## Se vacancy near the interface of amorphous HfO2 on monolayer WSe2, depth 1.6 Å in the WSe₂ monolayer from interface 1, 3 W neighbours
TASK results
remark: one site in one model; one charge is only metastable; the same calculation in HSE06 missed its lab check
Fermi level at the -1/-2 charge-state crossover, relative to the monolayer WSe₂ VBM: 1.68 eV